Simulation summary

## an isolated pair of neutral Te and Xe atoms, lowest electronic state found, spin-unrestricted
scalar-relativistic CCSD(T) results
remark: unlike r2SCAN's
net number of unpaired spins (0.9 Å apart): 2

## thermal ALD of Ir on Ir(111) from IrH(CO)4, then O2, then CH3OH, doses: 10 Pa for 2 s then 100 Pa for 10 s then 100 Pa for 10 s, with 5 s purges
a mean-field microkinetic model on rev-vdW-DF2 (worse than guessing on published processes) results
remark: this model missed its lab check; the model has no sink for the precursor's carbon, so any that stays limits growth; no sign that the precursor is stable; the film may be impure
highest temperature of the ALD window (scanned from 50 to 400 °C): 75 °C

## dried a-SiO2 substrate with strained Si exposed at the surface and free OH at 1.4 groups/nm², reaction HfCl4 → HfCl3* + Cl* (opening one of the surface's Si-O bonds), surface cell area 1.45 nm²
ωB97M-V//r²SCAN+rVV10 results
remark: not checked against measurements; one patch of a glass that a learned potential made; the slab has a lower form
reaction energy (from the separated reactants to the adsorbed products): -2.95 eV

## Mo(CO)6 adsorbed on Mo(110) with a precoverage of 9.1 CO nm⁻², supercell area of 1.75 nm²
RPBE//rev-vdW-DF2 results
remark: a rough estimate, and no saddle; the path's top lies elsewhere
energy to press the molecule through the layer, relative to the gas: 2.70 eV

## trivalent carbon defect bonded to three silicon atoms near the interface of SiO2 on the polar faces of 4H-SiC, 0.8 Å into the 4H-SiC from interface 2, the C face, (000-1), of 4H-SiC against SiO2, total charge 0, reaction: C• + HF → C-F + H
HISS results
remark: one path at one site in one model; not checked against measurements
energy of the initial state relative to the neutral dangling bond alone and HF in the gas: 0.64 eV
energy of the transition state relative to the neutral dangling bond alone and HF in the gas: 3.54 eV
energy of the final state relative to the neutral dangling bond alone and HF in the gas: 2.26 eV
reaction energy from separated reactants to separated products: 2.19 eV

## gas-phase electron-impact dissociative ionization RuFCl + e⁻ → F⁺ + RuCl + 2e⁻
B2GP-PLYP-D3(BJ)//ωB97X-D3(BJ) results
remark: not checked against measurements
thermochemical threshold energy at 0 K: 22.20 eV

## gas-phase reaction Mg(OH)2 → Mg(OH) + OH
PBE0-D3(BJ) results
remark: not checked against measurements
bond dissociation enthalpy at 298 K: 428.0 kJ/mol
reaction entropy at 298 K and 1 bar: 133 J/(mol K)

## amorphous Si28B6P4O75 (BPSG, 3 B : 2 P : 14 Si), one CO2 molecule, at rest in the lowest-energy site of one cell, centered 2.8 Å from the nearest atom of the pristine glass, shortest O–O contact 2.78 Å
r²SCAN+rVV10 results
remark: the glass is a bond-switching model
Bader charge of the molecule: -0.03 e
longest bond length in the molecule: 1.168 Å
largest displacement of an atom of the glass: 0.29 Å
strain energy of the glass: 0.08 eV

## single Fe atom on free-standing graphene with a six-atom vacancy (one ring removed) whose 6 edge atoms are each terminated by one H
HSE06+rVV10 on r²SCAN+rVV10 geometries results
remark: the same calculation in r2SCAN+rVV10 missed its lab check; a lower path may be missing
energy relative to the free atom (at the transition state for passing through): 0.86 eV
energy relative to an adatom on the pristine sheet (at the transition state for passing through): 1.00 eV

## a Si dangling bond (backed by three N) near the interface of Si3N4 on the polar faces of Al0.25Ga0.75N, 1.0 Å into the amorphous Si3N4 from interface 2, the N face, (000-1), of Al0.25Ga0.75N against Si3N4, total charge 0, reaction: Si-H → bare Si + H on a nearby anion
DFT-r2SCAN results
remark: one path at one site in one model; a route with other bond changes is lower; not checked against measurements
forward barrier: 2.80 eV
reverse barrier: 1.20 eV

## In-Zn-O in the amorphous phase (In:Zn at. ratio 1:5), Zn atom (neighbours O at 1.92, 1.95, 1.98 and 2.04 Å; nearest metal Zn at 2.75 Å; 2.43 Å from the defect) at interstitial H (charge +1; as a hydroxyl; nearest metals Zn at 2.4 Å, Zn at 2.4 Å, Zn at 2.6 Å, Zn at 2.7 Å and Zn at 2.7 Å)
r²SCAN ΔSCF results
remark: not checked against measurements; a learned potential made the glass; without the cell's charged background, about 0.2 eV higher per unit of positive charge
core-level Zn 2p binding-energy shift (relative to its element's mean in the defect-free film): 0.20 eV

## N-doped tetragonal (P42/nmc) ZrO2 with N on 3.12% of anion sites and charge-compensating O vacancies on 1.56% of O sites, no external stress, supercell composition Zr32O61N2
r²SCAN+rVV10 results
remark: not checked against measurements
Hill bulk modulus: 193 GPa
Hill shear modulus: 74 GPa

## amorphous Si3N4, surface groups: 4.3 NH2/nm² + 4.3 NH/nm², (cyclopentadienyl)tris(dimethylamido)hafnium adsorbed on a full inhibitor layer of acetic acid (bound by AcOH + NH2* → C2H3O2* + NH3; 4.3 per nm²), surface cell area 1.16 nm²
r²SCAN+rVV10 results
remark: one patch of a glass that a learned potential made; the slab has a lower form
shortest distance from the molecule's C to an inhibitor's H: 2.58 Å
height of the precursor's Hf above the undisturbed layer's top heavy atom: 2.1 Å
net Bader charge of the adsorbed molecule: 0.03 e

## surface dissociation step HfBr3* + * → HfBr2* + Br* on Hf/N-terminated HfN(100)
RPBE//rev-vdW-DF2 results
remark: the program warned about an electronic state
activation barrier from the adsorbed reactant: 0.29 eV

## a-HfO2 (6.7 OH/nm²), reaction O-H* + HfCl4 → O-HfCl3* + HCl at a full inhibitor layer of acetylacetone (enol) (bound by Hacac + OH* → C5H7O2* + H2O; 3.3 per nm²), 1.19 nm² supercell, gas pressure 10 Pa
transition-state theory on r²SCAN+rVV10 results
remark: not checked against measurements; from a constrained structure, not a true saddle; one patch of a glass that a learned potential made; the top may be a constrained point on the way into the layer; with estimated vibrations
log10 of the net rate per site in s⁻¹, ignoring competing reactions (150 °C): -3.1
log10 of the net rate per site in s⁻¹, ignoring competing reactions (250 °C): -2.9
log10 of the net rate per site in s⁻¹, ignoring competing reactions (350 °C): -2.6

## Si-terminated NiSi2(111): SiI3OC(CH3)(CHC(CH3)(O))* -> SiI2OC(CH3)(CHC(CH3)(O))* + I*
rev-vdW-DF2 results
remark: not checked against measurements; a lower, chelated state may have been missed
reaction energy (each species adsorbed separately): -1.12 eV

## gas-phase dissociation SbO(OH)2⁺ (rearranged) → SbO(OH)⁺ + OH
ωB97M-V//ωB97X-D3(BJ) results
remark: not checked against measurements
dissociation energy at 0 K: 2.44 eV

## otherwise H-terminated Si(110), band of the bend of H bonded to Ge and Si (mixed with the bend of SiH bonded to three Si; the lower in wavenumber of 2 such; one mode per cell) at the reacting site after the step GeH3* → GeH* + H2(g) (at two bonded surface atoms (Si-GeH3 and Si-H)), 1.3 nm² surface cell
r²SCAN+rVV10 results
remark: the product may have lower forms
share of the named motion in the band: 46 %

## cubic NiAl (Pm-3m), random distribution of Ni on the Al sublattice, Al-site fraction 6%, overall site fraction 2.8/100
r²SCAN on PBEsol geometries results
density of states at the Fermi level: 0.45 states/(eV atom)

## amorphous indium gallium zinc oxide with an atomic ratio of In:Ga:Zn = 4:1:1, H atom (of a hydroxyl; nearest O at 0.974 and 1.88 Å; its O has In at 2.06 Å (which has 5 O), In at 2.12 Å (6 O)) at interstitial H (charge -1; as a hydroxyl; nearest metals Zn at 2.2 Å, In at 2.4 Å, In at 2.6 Å, Ga at 2.7 Å and Zn at 3.2 Å)
HSE06 on r²SCAN geometries results
remark: such values missed their lab check, which had only other elements; a learned potential made the glass; the structure isn't a minimum in HSE06; metals trap two of the electrons, and in HSE06 such forms are almost never as stable as charge +1; includes a lasting rearrangement of the glass
quadrupole coupling C_Q of ²H: 0.263 MHz
field-gradient asymmetry η: 0.09

## cubic TiN (Fm-3m), one-dimensional strain normal to (100), laterally clamped
DFT-PBEsol results
remark: past the first instability in r2SCAN
true tensile stress (at 9% tensile strain): 34.3 GPa
true tensile stress (at 12% tensile strain): 37.8 GPa
true tensile stress (at 15% tensile strain): 38.7 GPa
true tensile stress (at 18% tensile strain): 38.0 GPa
true tensile stress (at 21% tensile strain): 36.4 GPa

## oxygen vacancy in amorphous In–Ga–Zn–O (In:Ga:Zn = 10:1:1), 177-atom supercell, sample 1
DD-PBE0 results
remark: a learned potential made the glass; not checked against measurements
transition level below conduction band (+2/0, between each charge's most stable site): -0.23 eV

## C at the Σ11 (332)[1-10] STGB in fcc Cu, boundary loaded with 0.83 solute atoms per nm²
DFT-PBEsol results
remark: the same calculation in r2SCAN missed its lab check
segregation energy from its most stable site in bulk Cu (negative if bound) (most stable site): -0.96 eV

## the gas-phase dissociative ionization e⁻ + Hf(MeCp)(NMe2)3 → Hf(NMe2)3 + MeCp⁺ + 2 e⁻
ωB97M-V//ωB97X-D3(BJ) results
remark: not checked against measurements; a ground state's spin is unsure
thermochemical threshold energy at 0 K: 12.42 eV

## reaction Ru(EtCp)* → Ru* + (EtCp)* on Ru/Si-terminated CsCl-type RuSi(110)
rev-vdW-DF2 results
remark: this method puts whole depositions too far uphill
reaction energy (each species adsorbed separately): 1.62 eV

## protolysis transition state (TiCl4 + (CH3)3CNH2 → Ti((CH3)3CNH)Cl3 + HCl, gas phase), reaction path with 2S+1 = 1
ωB97X-D3(BJ) results
Ti-Cl distance (breaking bond): 3.00 Å
Ti-Cl Mayer bond order (breaking bond): 0.32
H-N distance (breaking bond): 1.43 Å
H-N Mayer bond order (breaking bond): 0.24
Ti-N distance (forming bond): 1.93 Å
Ti-N Mayer bond order (forming bond): 0.94

## gaseous guan, name: the neutral radical of the N,N'-diisopropyl-2-dimethylamidoguanidinato ligand
ωB97M-V without VV10//ωB97X-D3(BJ) results
dipole moment: 1.49 D

## anatase TiO2 with 1 Sr for Ti and 2 F for O in 8 formula units, lowest arrangement found, stress-free, space group P-42m, the ideal anatase cell's axes a ≤ b, single domain at 0 K and fixed strain
r²SCAN+rVV10 with PBEsol's Born charges and ε∞ results
remark: this method missed its lab check
permittivity between fields of ±1 MV/cm (along b): 45.2
polarization induced by 1 MV/cm (along b): 3.91 μC/cm²
energy density stored at 1 MV/cm (along b): 1.95 J/cm³

## low-density a-InGaZnO4 (ρ = 4.75 g/cm³), O atom (bonded to 2 In and 1 Ga; 2.83 Å from the defect) at an O vacancy holding one H (charge +1; as H on metal; the missing O was bonded to 3 In; nearest metals In at 1.9 Å, In at 2.1 Å, In at 2.1 Å, Zn at 3.2 Å and Zn at 3.4 Å)
DFT-r2SCAN results
remark: not checked against measurements; a learned potential made the glass; without the cell's charged background, about 0.2 eV higher per unit of positive charge; with the core hole its sign may differ
initial-state O 1s binding-energy shift (relative to its element's mean in the defect-free film): -0.16 eV
initial-state O 1s binding-energy shift (relative to the same atom without the defect): 0.49 eV

## cubic InP (F-43m), glide on (111) with slip vector 1/2[1-10], shuffle plane, p-type with a carrier density of 2×10²⁰ cm⁻³
DFT-r2SCAN results
remark: not checked against measurements
unstable stacking fault energy (also relaxed sideways): 901 mJ/m²
fraction of the slip at the energy's maximum (also relaxed sideways): 0.5

## *AlH2F → *AlHF + *H over Rh(111)
RPBE//rev-vdW-DF2 results
remark: a bond is so stretched that an adsorbate may be little more than its pieces
activation barrier from the adsorbed reactant: 0.04 eV

## Fe in place of Ga with additional H near the interface of amorphous SiO2 atop amorphous InGaZnO4 in model 2, 4.1 Å deep in a-InGaZnO4, measured from interface 1
DFT-HSE06 results
remark: one site in one model; an unsure charge correction; not checked against measurements
binding energy (positive if bound) relative to a free H atom (Fermi level at the VBM of amorphous InGaZnO4): 5.69 eV